Within r2SCAN meta-GGA, Ge$_9$Pd$_{25}$ (P-3) is found to have a shear modulus of 37 GPa and a Young's modulus of 103 GPa.

Within DD-RSH-CAM, B$_4$H$_7$N$_3$O$_5$ (P2$_1$) is found to have a calculated excess of the least direct gap over the band gap by DD-RSH-CAM of 0.00 eV.